Computed values

At the ωB97X-D3(BJ) level, the gas-phase protolysis MoH2(EtCp)2 + HCOOH → MoH2(EtCp)(HCOO) + EtCpH (EtCpH: 1-ethylcyclopentadiene) shows a d(Mo-C) for the reacting bond of reactant 1 of 2.22 Å, a MBO(Mo–C) for the reacting bond in the first reactant of 2.37, a Mo partial charge in the first reactant (Hirshfeld scheme) of 0.35 e, a bond distance d(H–O) (reactant 2, reacting bond) of 0.97 Å and a Mayer bond order in reactant 2 of the H–O bond involved in the reaction of 0.95.
At the rev-vdW-DF2 level, the reaction Co(tmeda)Cl2* → Co(CH3N(CH2)CH2CH2N(CH3)CH3)Cl2* + H* on Co/Si-terminated CoSi2(110) (tmeda: tetramethylethylenediamine) (remark: this method puts whole depositions too far uphill) shows a ΔE of reaction with adsorbates at infinite separation of -0.49 eV.
At the HSE06 (partly with r2SCAN force constants) + T-matrix and Boltzmann transport level, N_O in wurtzite zinc oxide [P6₃mc] (1 × 10^20 defects per cm^3, each with charge +1 and 2 unpaired electrons, no phonon scattering by free carriers) (remark: the same calculation in r2SCAN missed its lab check on dopants that give free carriers; the defect's scattering is probably a little low; leaves out scattering by the defect's spin or reorientation; from a small supercell, whose images affect the defect strongly; the longest shear waves are probably too slow) shows a mode-averaged phonon-defect scattering rate at ν = 0.5 THz of 0.64 ns⁻¹ and a mode-averaged phonon-defect scattering rate at ν = 1 THz of 12 ns⁻¹.
At the HSE06 ΔSCF on r2SCAN+rVV10 geometries level, a C atom (in C2H2F3O2; bonded to H, 2 O and C) of reacted CF3COOH (turned into C2H2F3O2 (with H from the slab, on Si)) on H/Si(111) (1 ML, one H on each top Si) (at a coverage of 0.87/nm²) (remark: not checked against measurements; other products may be lower) shows a ΔBE(C 1s) vs. C bonded to 2 O and C in CF₃COOH(g) of -3.31 eV.